First-principles data

At the r2SCAN+U level, Zn2CrF6 in P21/c shows an electron mass (at 19° from c) of 0.52 m_e, an electron mass (at 19° from the normal to the bc plane) of 0.64 m_e and an electron mass (along b) of 0.65 m_e.